Within r2SCAN+rVV10, a free-standing (111) film of 8 cation layers cut from polar orthorhombic (Pca21) Hf0.5Zr0.5O2 (polar axis c, Hf and Zr in alternate planes, with 4 H2O taken up on each face per 45 Å² cell) (remark: not checked against measurements; some molecules are loosely bound and turn easily; sensitive to the arrangement of H; the k-mesh can miss a band edge) is found to have an E_ea relative to the bulk conduction-band edge (positively polarised face) of 0.00 eV and an E_ea relative to the bulk conduction-band edge (negatively polarised face) of 4.33 eV.